Compound & Symmetry & Case & Theory & Remark & Result \\
\hline
hafnon (HfSiO$_{4}$) & - & $\mathrm{Si_{Hf}}$ center, net spin 2 μB at charge +2 and 1 μB at charge +1 & HISS & the same atoms are lower as another defect; this method missed its lab check & trap level E$_{t}$ − E$_{v}$ (1+/2+) 0.93 eV; trap depth E$_{c}$ − E$_{t}$ (1+/2+) 7.28 eV \\
GaAl3P4 & P-43m & B on Ga's site, an ordered alloy & r2SCAN & - & boron Bader net charge at a total defect charge of 0 0.56 e \\
one Ag adatom at the triangular-microfaceted B step of the Zn(0001) surface & - & - & transition-state theory on RPBE with r2SCAN+rVV10's prefactor & the same calculation in r2SCAN+rVV10 missed its lab check on barriers; only a scale, as the barrier is under 3 kT & adatom jump rate per path on the terrace at 25 °C 6.2e+11 s⁻¹; adatom jump rate per path on the terrace at 100 °C 7.2e+11 s⁻¹; adatom jump rate per path on the terrace at 250 °C 8.4e+11 s⁻¹; adatom jump rate per path on the terrace at 400 °C 9.2e+11 s⁻¹ \\
lone N atom on freestanding monolayer h-BN hosting a 21.8° tilt boundary of 5–7 rings with homonuclear B–B bonds & - & the relaxed defect's two sides differ, and one is called the upper, at the transition state for passing through & HSE06-D3(BJ) on r2SCAN+rVV10 geometries & bonds of the sheet break open; the gap may be that of the cell's other boundary; changing places with one of the sheet's atoms may be far easier & calculated band gap at Γ for a periodic sheet of 96 atoms 2.68 eV \\
otherwise adsorbate-free Si(001)(2×1) & - & band of the C-H stretch of CH bonded to three Si (one mode per cell) at the reacting site before the step Cl* + H* → HCl(g) (at the two atoms of one dimer (Si-Cl and C-H)), 2.4 nm² cell & PBEsol & not checked against measurements; rough, from few k-points & I$_{IR}$ per cell (in-plane, x + y) 3.9 km/mol \\
As1 Ga1 & F$\bar{4}$3m, cubic & ordered alloy with Te on 1 of 8 As sites, neutral Ga8As7Te cell of symmetry F-43m, in tension along [111], other stresses relaxed & r2SCAN & - & shortest Ga–Te bond length at peak stress among bonds present in the unstrained crystal 2.7 Å; length of the longest original Ga–Te bond at the stress maximum 3.18 Å; shortest Ga–As bond length at peak stress among bonds present in the unstrained crystal 2.44 Å; length of the longest original Ga–As bond at the stress maximum 2.91 Å \\
the reaction Ir(MeCp)(cod)* → Ir(cod)* + (MeCp)* on Ir(111) precovered with 7.4 O per nm² & - & 1.61 nm² cell, cod: 1,5-cyclooctadiene & harmonic transition-state theory on optB88-vdW//rev-vdW-DF2 & the same calculation in rev-vdW-DF2 missed its lab check on clean surfaces' barriers; includes a transfer of charge that depends on the cell, and is probably overstated; DFT didn't follow the whole path; may be too fast, as any rise to the separated fragments isn't counted & decadic logarithm of the forward rate coefficient in s⁻¹ at 200 °C -1.2; decadic logarithm of the forward rate coefficient in s⁻¹ at 300 °C 1.3; decadic logarithm of the forward rate coefficient in s⁻¹ at 400 °C 3.0 \\
Si2 V1 & P6$_{2}$22, hexagonal & free-standing 1.07 nm thick (10-11) film, 23 atomic layers, both faces Si-terminated and cut 0.60 Å above the next Si layer, 300 K, current along [1-210] & PBEsol on rescaled r2SCAN geometries & not checked against measurements; functionals differ widely on its moments & ballistic conductance per width G/W at -0.2 eV relative to the Fermi level 4.32 G₀/nm; ballistic conductance per width G/W at -0.1 eV relative to the Fermi level 4.02 G₀/nm; ballistic conductance per width G/W at +0.1 eV relative to the Fermi level 1.94 G₀/nm; ballistic conductance per width G/W at +0.2 eV relative to the Fermi level 2.61 G₀/nm \\
InF$_{3}$(01$\bar{1}$2) & - & ligand transfer F* + B(CH3)3 → CH3* + BF(CH3)2, which hands CH3 to a top In atom (originally bonded to 6 F), 1.17 nm² cell & RPBE//r2SCAN+rVV10 & r2SCAN+rVV10 missed its lab check on barriers & forward activation barrier starting from the adsorbed reactant 0.06 eV; transition-state energy relative to the separated reactants 0.49 eV; reverse barrier from the adsorbed products 0.63 eV \\
amorphous Ga2O3 & - & Ga atom (bonded to 5 O; 3.06 Å from the defect) at interstitial H (charge +1; as a hydroxyl; nearest metals Ga at 2.3 Å, Ga at 2.3 Å, Ga at 2.5 Å, Ga at 2.5 Å and Ga at 3.1 Å) & HSE06 on r2SCAN geometries & such values missed their lab check; a learned potential made the glass & ⁷¹Ga quadrupole coupling C_Q (eQV_zz/h) -19.8 MHz \\
rutile-structured TiO$_{2}$ with 1 lutetium substituted for titanium and 1 interstitially incorporated hydrogen per 16 formula units & - & lowest arrangement found, stress-free, space group P1, the ideal rutile cell's axes a ≤ b & PBEsol on r2SCAN+rVV10 geometries & this method missed its lab check; the rutile cell can't hold a distortion that may lower it & ε$_{∞}$,aa 6.84; ε^∞_bb 6.88; high-frequency dielectric constant along c 8.10 \\
SiH$_{2}$Cl on Si-terminated Mo$_{3}$Si(110) with 3.0 preadsorbed CO per nm² & - & 1.35 nm² cell & rev-vdW-DF2 & - & nearest surface Mo distance from adsorbate Si 2.51 Å; shortest bond between an Si atom of the adsorbate and an Si atom of the surface 2.73 Å; nearest surface Mo distance from adsorbate H 1.85 Å; length of the longest Si-H bond within the adsorbed species 1.69 Å; internal Si-Cl bond length of the adsorbate 2.13 Å \\
interstitial carbon close to the interface of Al$_{2}$O$_{3}$ with the (0001) face of 4H-SiC & - & 4.4 Å into the 4H-SiC from interface 1, the Si face, (0001), of 4H-SiC against Al2O3, bonded to 1 C + 2 Si at charge +2, bonded to 1 C + 3 Si at charge -2 & HSE06 & one site in one model; this method missed its lab check & vertical charge transition level (charge +2 to +1) above the valence-band maximum of 4H-SiC 1.54 eV; energy gained by relaxing the defect in charge state +1 from the geometry of charge state +2 0.61 eV; vertical charge transition level (charge +1 to +2) above the valence-band maximum of 4H-SiC 0.34 eV; energy gained by relaxing the defect in charge state +2 from the geometry of charge state +1 0.59 eV; ΔQ (+2/+1) 1.4 amu^½ Å \\
S3 Se1 Zn4 & P$\bar{4}$3m, cubic & $\mathrm{Gd_{Zn}}$ center, an ordered alloy & DD-RSH-CAM & the carriers may be the host's own; this method missed its lab check; 4f levels left out & trap level E$_{t}$ − E$_{v}$ (1-/1+) 3.51 eV; trap depth E$_{c}$ − E$_{t}$ (1-/1+) 0.20 eV \\
Mo-substituted rutile GeO$_{2}$ (P42/mnm) ([Mo] = 1.5×10²¹ cm⁻³, 4.17% of Ge sites) & - & periodic array of neutral dopants, at the undoped r2SCAN lattice, no spin-orbit coupling & TASK on r2SCAN geometries & not checked against measurements & valence-band shift ΔE$_{v}$ relative to the undoped crystal, aligned at the host cores -0.024 eV; spectral weight P$_{Km}$(k) of the valence band edge state 99 %; molybdenum character of the valence band edge 0.1 %; VBM spin splitting (minority − majority) 0.003 eV; doping-induced conduction band edge shift (aligned at the host cores) 0.184 eV; retained spectral weight at the conduction band minimum (CBM) 94 % \\
clean anatase TiO$_{2}$(101) surface & - & O atom (bonded to Ru, and to Ti of the surface; one of 2 alike) of intact adsorbed RuO4, coverage 0.86 per nm² & r2SCAN ΔSCF on r2SCAN+rVV10 geometries & not checked against measurements; less sure, as electrons probably drifted into a level that the hole pulls down & ΔBE(O 1s) vs. O bonded to Ru in RuO$_{4}$(g) -1.30 eV; screening contribution to the O 1s binding energy shift with respect to O bound to Ru in gaseous RuO$_{4}$ -2.08 eV \\